First-principles data

1. ZrNbGa (I4/mmm), (100) surface, 7.6 Å film: HSE06 DOS within ~0.2 eV of E<sub>F</sub> 0.748 states/eV per atom
2. Al<sub>3</sub>NiRh<sub>2</sub> (P4/mmm, No. 123): r²SCAN+SOC DOS within ~0.2 eV of E<sub>F</sub> 0.393 states/eV per atom